Calculations on Sc2Zr2Ir3 in R-3m, No. 166 with DFT-r2SCAN yield a volume of 19.3 A^3/atom.